{"formula": "amorphous form of InGaZnO4", "case": "Zn atom (bonded to 4 O; 3.32 Å from the defect) at interstitial H (charge -1; as H on metal; nearest metals Zn at 1.7 Å, Zn at 1.7 Å, Zn at 2.6 Å, Zn at 2.8 Å and Zn at 3.3 Å)", "xc": "LAK on r2SCAN geometries", "remark": "such values missed their lab check; a learned potential made the glass; usually not the lowest form at this charge; includes a lasting rearrangement of the glass", "nuclear quadrupole coupling constant C_Q of ⁶⁷Zn [MHz]": 20.9}